Simulation summary

* orthorhombic TiMo2Si6 (C222), (0 0 1) slab, 6.5-Å-thick slab: PBE density of states within about 0.2 eV of the Fermi level 0.585 states/eV per atom